Computed values

| crystal | symmetry | method | result |
|---|---|---|---|
| Y3CoSn | P21/m | r2SCAN | Js 0.18 T; electron spin polarisation at εF 61 % |
| NaLiMnCl₆ | P312, trigonal | r²SCAN+U | Js 0.17 T |
| TiTaMn₂Rh₂Al₂ | P4̄m2, tetragonal | r2SCAN | Js 0.11 T; electron spin polarisation at εF -97 % |
| Fe3Pd | Fm-3m | r2SCAN | Js 2.08 T; electron spin polarisation at εF -57 % |